First-principles data

We ran DFT-PBE on anosovite-type Ta3N5 ((001) plane strained biaxially by -2.4%) and found that its longest distance from N to its first shell of neighbours is 2.248 Å and its strain normal to the (001) plane is 2.022 %.
When BN (Fmm2, No. 42) is calculated with rev-vdW-DF2, the longest distance from N to its first shell of neighbours is 1.449 Å.
When Al7N2P3As2 (Imm2, No. 44) (ε_[001] = +3%, uniaxial) is calculated with DFT-PBEsol, the longest distance from N to its first shell of neighbours is 2.038 Å and the mean transverse strain is -0.954 %.
We ran DFT-r2SCAN on SnGe2N4 (P21/m, No. 11) ((100) plane strained biaxially by -1.5%) and found that its longest distance from N to its first shell of neighbours is 2.046 Å and its strain normal to the (100) plane is 1.436 %.